Calculated properties

a-In-Ga-O (cation ratio In:Ga = 1:5), O atom (bonded to 1 In and 2 Ga at 1.84 to 2.13 Å), defect-free, quenched sample 6 by LAK on r2SCAN geometries (remark: such values missed their lab check; a learned potential made the glass) → ¹⁷O quadrupolar coupling constant C_Q 5.12 MHz
amorphous In-Ga-Zn oxide (In:Ga:Zn = 3:2:1), O atom (bonded to 2 In and 1 Ga; 3.98 Å from the defect) at interstitial H (charge -1; as a hydroxyl; nearest metals Ga at 2.4 Å, In at 2.5 Å, In at 2.8 Å, In at 3.0 Å and In at 3.6 Å) by DFT (r2SCAN) (remark: such values missed their lab check; a learned potential made the glass; it may ionize in a larger cell; metals trap two of the electrons, and in HSE06 such forms are almost never as stable as charge +1) → ¹⁷O quadrupolar coupling constant C_Q 5.55 MHz, η$_{Q}$ 0.36
a-In-Zn-O (cation ratio In:Zn = 1:5), O atom (bonded to 1 In and 3 Zn; 3.09 Å from the defect) at interstitial H (charge -1; as a hydroxyl; nearest metals Zn at 2.0 Å, Zn at 2.3 Å, Zn at 2.5 Å, Zn at 2.5 Å and Zn at 2.8 Å) by DFT (r2SCAN) (remark: such values missed their lab check; a learned potential made the glass; it may ionize in a larger cell; metals trap two of the electrons, and in HSE06 such forms are almost never as stable as charge +1; the sign means little, as η is near 1) → ¹⁷O quadrupolar coupling constant C_Q 2.05 MHz, η$_{Q}$ 0.90
amorphous In-Ga oxide (In:Ga = 1:2), O atom (bonded to 3 In; 3.39 Å from the defect) at an O vacancy holding one H (charge +1; as H on metal; the missing O was bonded to 2 Ga; nearest metals Ga at 1.8 Å, Ga at 2.0 Å, Ga at 2.7 Å, In at 3.3 Å and In at 3.6 Å) by LAK on r2SCAN geometries (remark: such values missed their lab check; a learned potential made the glass) → ¹⁷O quadrupolar coupling constant C_Q 4.10 MHz